DFT results

Nb3MoRu2 (space group Cmmm) by r²SCAN → room-temperature resistivity 29.8 μΩ·cm
AuCu2Sn (space group I-4m2) by HISS+SOC → DOS near EF (about ±0.2 eV) 0.189 states/eV per atom
Na4SeS3 (space group P3m1) by PET-OMat-S (machine-learned potential) → enthalpy of formation -0.84 eV per atom
Sr3Ag2Cu2P4 (space group P-3m1) by PBEsol → volume per atom 20.8 Å³/atom
KCoO2 (space group P4/nmm), +1% biaxial strain in the (001) plane by r²SCAN (remark: not the ground state) → net magnetic moment μ 1.00 μB per atom
K2AgI2Br (space group Immm) by PBEsol (remark: without LO-TO splitting) → ω_max(Γ) 135 1/cm
Nb3Mo3Al2 (space group Pmm2) by r²SCAN → DOS near EF (about ±0.2 eV) 0.904 states/eV per atom
In4PAsSb2 (space group R3m), at 2 GPa by PBEsol → lowest zone-center optical phonon frequency (negative if imaginary) 24.89 1/cm